Al7BN8 [#8], point defect Ag_B, an ordered alloy by DD-RSH-CAM → Ag–N nearest-neighbour bond length for charge -2 2.27 Å, distance of the Ag atom from the lattice site, charge -2 0.07 Å, Ag–N nearest-neighbour bond length for charge -4 2.28 Å, distance of the Ag atom from the lattice site, charge -4 0.03 Å